Computed values

Calculations on a neutral Cu interstitial in NaAlPH (P63mc) (72-atom cell) with TASK yield a calculated widest gap near the Fermi level of 3.101 eV and a calculated gap between filled and empty levels of 0.000 eV. With optPBE-vdW, we obtain for K1 Na1 O6 Ru2 (C2/c) (remark: not the ground state; doubtful) a calculated widest gap near the Fermi level of 0.453 eV. Calculations on Bi_Zn (next to 4 S) in Cd1 S2 Se2 Zn3 (R3m) (1/12 substitution) with HSE12 yield a calculated widest gap near the Fermi level of 0.962 eV, a calculated gap between filled and empty levels of 0.901 eV, a net spin moment of the cell of 1 μB and a largest spin moment on one atom of 0.321 μB. With DD-r²SCANH, we obtain for neutral V_O (site 1 of 3) in La2 O7 Ti2 (C2/m) (simulation box of 33 atoms) (remark: doubtful) a calculated widest gap near the Fermi level of 3.657 eV. In experiments on undoped La2 O7 Ti2 (P21), the optical gap is 4.0 eV. With DD-RSH-CAM, we obtain for O4 Pb3 (P42/mbc) a calculated widest gap near the Fermi level of 2.682 eV and a calculated gap between filled and empty levels of 2.682 eV. When it is measured, the band gap is 2.14 eV (red lead). Calculations on N_O (site 3 of 3) in a sheet of Np1 O5 Se1 (N doping level: 5%) with HSEsol (remark: doubtful) yield a calculated widest gap near the Fermi level of 2.393 eV. With HSE06+D3(BJ), we obtain for neutral V_Se (site 4 of 9) in Se9 Ta2 (P-1) (simulation box of 44 atoms) (remark: doubtful: the cell, or its vacuum, may be too small for this result) a calculated widest gap near the Fermi level of 1.027 eV and a calculated gap between filled and empty levels of 1.027 eV. Calculations on S substituting for I in Ba4N2HI (R-3m) (1 in 4) with HSE06 hybrid DFT yield a calculated widest gap near the Fermi level of 1.337 eV, a calculated gap between filled and empty levels of 0.000 eV, a net spin moment of the cell of 1 μB and a largest spin moment on one atom of 0.406 μB. Calculations on Cl substituting for O in Hf2N2O (I4/mmm) (1 in 5) with r2SCAN meta-GGA yield a calculated widest gap near the Fermi level of 2.087 eV and a calculated gap between filled and empty levels of 0.000 eV. Calculations on neutral V_Se in Mg1 Pb3 S3 Se1 (R3m) (simulation box of 32 atoms) with DD-RSH-CAM yield a calculated widest gap near the Fermi level of 0.667 eV and a calculated gap between filled and empty levels of 0.667 eV. With HSE06 hybrid DFT, we obtain for Cd_Hg in Ag1 Hg2 S4 Tl1 (I-42m) (1/8 substitution) a calculated widest gap near the Fermi level of 0.456 eV and a calculated gap between filled and empty levels of 0.456 eV. With HSE06 hybrid DFT, we obtain for Cd-site vanadium in C1 Cd1 N2 (R-3m) (V doping level: 25%) a calculated widest gap near the Fermi level of 2.111 eV, a calculated gap between filled and empty levels of 2.111 eV, a net spin moment of the cell of 3 μB and a largest spin moment on one atom of 2.479 μB.